Calculated properties

formula	case	method	N 2p weight in the hole orbital created by vertical ionization [%]	C 2p weight in the hole orbital created by vertical ionization [%]	root-mean-square (RMS) radius of the orbital from which the electron is removed in vertical ionization [angstrom]
gaseous GaCl2(hmds)	name: (bis(trimethylsilyl)amido)dichlorogallium	ωB97M-V//ωB97X-D3(BJ)	63	24	2.0